DFT results

Within DFT-HSE06, CsHgF4 in C2/c is found to have a calculated minimum direct energy gap of 2.17 eV and a calculated E$_{g}$^SOC of 2.10 eV. C22H28I2N4Ni in P-1 was studied in r²SCAN+rVV10, where its calculated minimum direct energy gap equals 2.24 eV and its calculated E$_{g}$^SOC equals 2.17 eV. Within DFT-HSE06, thallium cadmium triiodide in Pnma is found to have a calculated minimum direct energy gap of 2.92 eV, a calculated E$_{g}$^SOC of 2.56 eV and a calculated direct gap E$_{g}$,dir with spin-orbit coupling included of 2.69 eV. C$_{13}$H$_{11}$ClN$_{2}$O$_{2}$ in P2$_{1}$ was studied in r²SCAN+rVV10, where its calculated minimum direct energy gap equals 2.07 eV. RbAgRuCl$_{6}$ in C2 was studied in DFT-HSE06, where its calculated minimum direct energy gap equals 1.47 eV. Ba$_{2}$As$_{6}$O$_{11}$ in P1 was studied in DFT-HSE06, where its calculated minimum direct energy gap equals 4.62 eV and its calculated E$_{g}$^SOC equals 4.49 eV. Within DFT-HSE06, RuNaH2Cl8 in #12 is found to have a calculated minimum direct energy gap of 1.73 eV. Cs$_{2}$PaSe$_{3}$ in Cmcm was studied in DFT-HSE06, where its calculated minimum direct energy gap equals 2.04 eV. Within DFT-HSE06, C$_{12}$H$_{12}$N$_{2}$O$_{8}$U in P$\bar{1}$ is found to have a calculated minimum direct energy gap of 4.01 eV, a calculated E$_{g}$^SOC of 3.82 eV and a calculated direct gap E$_{g}$,dir with spin-orbit coupling included of 3.82 eV. Within DFT-HSE06, CaBe$_{2}$N$_{2}$ in I4/mcm is found to have a calculated minimum direct energy gap of 3.79 eV and a calculated E$_{g}$^SOC of 3.68 eV. Within DFT-HSE06, SrY2F8 in C2/m is found to have a calculated minimum direct energy gap of 9.47 eV and a calculated E$_{g}$^SOC of 9.41 eV. Within DFT-HSE06, Pb(BF$_{4}$)Br in C2/m is found to have a calculated minimum direct energy gap of 4.97 eV, a calculated E$_{g}$^SOC of 4.16 eV and a calculated direct gap E$_{g}$,dir with spin-orbit coupling included of 4.32 eV. C14H26N2O8 in C2 was studied in r²SCAN+rVV10, where its calculated minimum direct energy gap equals 3.34 eV. Within DFT-HSE06, Na$_{3}$Np$_{2}$PuSe$_{6}$ in C2/m is found to have a calculated minimum direct energy gap of 1.68 eV. Within DFT-HSE06, CoSb$_{2}$O$_{3}$Cl$_{2}$ in P$\bar{1}$ is found to have a calculated minimum direct energy gap of 3.83 eV and a calculated E$_{g}$^SOC of 3.77 eV. Within DFT-HSE06, LaNb$_{7}$O$_{19}$ in P321 is found to have a calculated minimum direct energy gap of 3.79 eV and a calculated E$_{g}$^SOC of 3.56 eV. Within DFT-HSE06, Na$_{3}$AlO$_{3}$ in P2$_{1}$/c is found to have a calculated minimum direct energy gap of 4.52 eV and a calculated E$_{g}$^SOC of 4.47 eV. zinc carbonate in Pnma was studied in DFT-HSE06, where its calculated minimum direct energy gap equals 5.89 eV and its calculated E$_{g}$^SOC equals 5.89 eV. Within r²SCAN+U+rVV10, Tl2CuCrBr6 in Fm-3m is found to have a calculated minimum direct energy gap of 1.11 eV and a calculated E$_{g}$^SOC of 0.69 eV. AgH4Te in C2/m was studied in DFT-HSE06, where its calculated minimum direct energy gap equals 1.23 eV, its calculated E$_{g}$^SOC equals 0.76 eV and its calculated direct gap E$_{g}$,dir with spin-orbit coupling included equals 1.15 eV. Ca$_{5}$Zr$_{3}$F$_{22}$ in P2$_{1}$2$_{1}$2 was studied in DFT-HSE06, where its calculated minimum direct energy gap equals 7.78 eV and its calculated E$_{g}$^SOC equals 7.78 eV. Within r²SCAN+rVV10, C10H8Cl4N2Zn in P-1 is found to have a calculated minimum direct energy gap of 3.63 eV. Within DFT-HSE06, EuO$_{2}$ in C2/m is found to have a calculated minimum direct energy gap of 3.35 eV. Within DFT-HSE06, ordered TlI$_{0.2}$Cl$_{0.8}$ in C2/m is found to have a calculated minimum direct energy gap of 2.90 eV, a calculated E$_{g}$^SOC of 2.62 eV and a calculated direct gap E$_{g}$,dir with spin-orbit coupling included of 2.64 eV. HgRhTeO$_{6}$ in C2/c was studied in DFT-HSE06, where its calculated minimum direct energy gap equals 1.46 eV. Within DFT-HSE06, BaY$_{2}$Te$_{4}$ in Cmcm is found to have a calculated minimum direct energy gap of 1.50 eV, a calculated E$_{g}$^SOC of 0.80 eV and a calculated direct gap E$_{g}$,dir with spin-orbit coupling included of 1.35 eV. CsI4 in P21/c was studied in DFT-HSE06, where its calculated minimum direct energy gap equals 2.51 eV, its calculated E$_{g}$^SOC equals 2.29 eV and its calculated direct gap E$_{g}$,dir with spin-orbit coupling included equals 2.32 eV. Within DFT-HSE06, CsBe$_{2}$Cl$_{5}$ in C2 is found to have a calculated minimum direct energy gap of 7.38 eV and a calculated E$_{g}$^SOC of 7.36 eV. C10H8F3NO in P-1 was studied in DFT-HSE06, where its calculated minimum direct energy gap equals 4.03 eV and its calculated E$_{g}$^SOC equals 4.03 eV. VClF in C2/m was studied in DFT-HSE06, where its calculated minimum direct energy gap equals 4.35 eV. cesium tetraiodoferrate(III) in P2$_{1}$/c was studied in DFT-HSE06, where its calculated minimum direct energy gap equals 2.22 eV and its calculated E$_{g}$^SOC equals 2.08 eV. potassium tetrafluoroaurate in I4/mcm was studied in DFT-HSE06, where its calculated minimum direct energy gap equals 4.61 eV, its calculated E$_{g}$^SOC equals 4.53 eV and its calculated direct gap E$_{g}$,dir with spin-orbit coupling included equals 4.53 eV.